Task: estimate the unimolecular rate theory on CCSD(T)//PBE0-D3(BJ) result for gaseous WO2Br2 (partial pressure 10 Pa in 100 Pa of N2) (remark: the same calculation in ωB97M-V missed its lab check on main-group rates).
Answer: log10 of an upper bound on the total one-step unimolecular decomposition rate in s⁻¹ (100 °C) -36.3, log10 of an upper bound on the total one-step unimolecular decomposition rate in s⁻¹ (200 °C) -25.5, log10 of an upper bound on the total one-step unimolecular decomposition rate in s⁻¹ (300 °C) -18.5 and log10 of an upper bound on the total one-step unimolecular decomposition rate in s⁻¹ (400 °C) -13.8

Task: estimate the unimolecular rate theory on PBE0-D3(BJ) result for gaseous cyclo[C(O)CH2CHCHCHCHCHCH] (partial pressure 10 Pa in 100 Pa of N2) (remark: the same calculation in ωB97M-V missed its lab check on main-group rates; faster routes may be missing; a species has a lower, rearranged form).
Answer: log10 of an upper bound on the total one-step unimolecular decomposition rate in s⁻¹ (100 °C) -31.4, log10 of an upper bound on the total one-step unimolecular decomposition rate in s⁻¹ (200 °C) -21.3, log10 of an upper bound on the total one-step unimolecular decomposition rate in s⁻¹ (300 °C) -14.7, log10 of an upper bound on the total one-step unimolecular decomposition rate in s⁻¹ (400 °C) -10.0 and temperature at which an upper bound on the total one-step unimolecular decomposition rate reaches 0.01 s⁻¹ 690 °C

Q: What does unimolecular rate theory on ωB97M-V//PBE0-D3(BJ) give for gaseous cyclo[C(CH3)CH2CH2CHCHCH] (partial pressure 10 Pa in 100 Pa of N2) (remark: this method missed its lab check on main-group rates; faster routes may be missing)?
A: The log10 of an upper bound on the total one-step unimolecular decomposition rate in s⁻¹ (100 °C) is -27.0, the log10 of an upper bound on the total one-step unimolecular decomposition rate in s⁻¹ (200 °C) is -17.7, the log10 of an upper bound on the total one-step unimolecular decomposition rate in s⁻¹ (300 °C) is -11.7, the log10 of an upper bound on the total one-step unimolecular decomposition rate in s⁻¹ (400 °C) is -7.4 and the temperature at which an upper bound on the total one-step unimolecular decomposition rate reaches 0.01 s⁻¹ is 590 °C.

Task: estimate the unimolecular rate theory on CCSD(T)//PBE0-D3(BJ) result for gaseous RuH2(PF3)4 (partial pressure 10 Pa in 100 Pa of N2) (remark: the same calculation in ωB97M-V missed its lab check on main-group rates).
Answer: log10 of an upper bound on the total one-step unimolecular decomposition rate in s⁻¹ (100 °C) -6.4, log10 of an upper bound on the total one-step unimolecular decomposition rate in s⁻¹ (200 °C) -1.5, log10 of an upper bound on the total one-step unimolecular decomposition rate in s⁻¹ (300 °C) 1.9, log10 of an upper bound on the total one-step unimolecular decomposition rate in s⁻¹ (400 °C) 4.4 and temperature at which an upper bound on the total one-step unimolecular decomposition rate reaches 0.01 s⁻¹ 185 °C